{"compound": "LaCoAl", "space_group": "C2/m", "method": "r2SCAN", "bulk resistivity at room temperature [uOhm cm]": 70.5}
{"compound": "Ti₂CAs", "space_group": "R3m", "method": "PBEsol", "bulk resistivity at room temperature [uOhm cm]": 24.9}
{"compound": "PtCu₃", "space_group": "Cmmm", "system": "constrained to the PtPd₃ lattice", "method": "PBEsol", "bulk resistivity at room temperature [uOhm cm]": 7.9, "experiment": "unstrained PtCu3 (Fm-3m): resistivity = 1.8 μΩ cm (298 K, disordered, phonon part only)"}
{"compound": "HfZrNbN₃", "space_group": "P6̄m2", "method": "PBEsol", "bulk resistivity at room temperature [uOhm cm]": 40.5}
{"compound": "TaIr₂Ga", "space_group": "P4/mmm", "method": "PBEsol", "bulk resistivity at room temperature [uOhm cm]": 8.2}
{"compound": "La₂InGe", "space_group": "Amm2", "method": "PBEsol", "bulk resistivity at room temperature [uOhm cm]": 104.9}
{"compound": "Zr₂ZnAl₃", "space_group": "R3̄m", "method": "PBEsol", "bulk resistivity at room temperature [uOhm cm]": 23.5}
{"compound": "TaTiW₆", "space_group": "P4/mmm", "method": "r2SCAN", "bulk resistivity at room temperature [uOhm cm]": 5.6}